Computed values

Lu₂O₆ScY [R3], -0.5% (112̄0) biaxial strain by DFT-r2SCAN → strain energy 0.758 meV per atom, mean in-plane normal stress in the tension-positive convention -1.246 GPa